Computed values

hexagonal ZrIrAl (P-62m); r2SCAN; formation energy: -1.00 eV per atom
cubic HfZr$_{26}$P$_{27}$ (Fm-3m); r2SCAN; formation energy: -1.51 eV per atom
monoclinic Hf$_{4}$Zr$_{3}$N$_{8}$ (C2/m); LDA; formation energy: -2.04 eV per atom
Zn5TeSe4 (I-4); r2SCAN+rVV10; formation energy: -0.76 eV per atom
tetragonal Sc$_{5}$SiTe$_{4}$ (I4/m); r2SCAN+rVV10; formation energy: -1.26 eV per atom
Ga2SnI8 (C2/m); r2SCAN+rVV10; formation energy: -0.53 eV per atom
MnMoTeO6 (P21212); r2SCAN+U+rVV10; formation energy: -1.74 eV per atom
tetragonal HfGeTe (P4/nmm); r2SCAN; formation energy: -0.76 eV per atom